We ran DFT-HSE06 on interstitial C near the interface of SiO₂ on the polar faces of 4H-SiC (3.3 Å into the amorphous SiO2 from interface 1, the Si face, (0001), of 4H-SiC against SiO2, bonded to 1 O + 1 Si at charge +2, bonded to 1 O + 2 Si at charge -2) (remark: one site in one model; this method missed its lab check) and found that its isotropic hyperfine constant a_iso for C1̄3 on the atom carrying the most spin, charge state -1 is 51.9 MHz.